Within ωB97M-V/SMD//B3LYP-D4 with no outer waters, [Zr(OH)2(H2O)6]²⁺ + C6H6O3 = [Zr(C6H5O3)(OH)(H2O)4]²⁺ + 3 H2O (aqueous) (ligand, in any protonation state: maltolate) (remark: not checked against measurements, and ωB97M-V/SMD's mean absolute error on binding constants is 9.3 log units) is found to have a log10 of the equilibrium constant at 25 °C of 11.3 and a standard Gibbs energy of reaction at 25 °C of -64.7 kJ/mol. Within PBEsol on r²SCAN geometries, an extra Ni atom in amorphous Hf2Si2O5N2 (charge +1, mean over cells) (remark: not checked against measurements; a learned potential made the glass) is found to have a barrier to migrate 10 Å from its lowest site of 1.64 eV.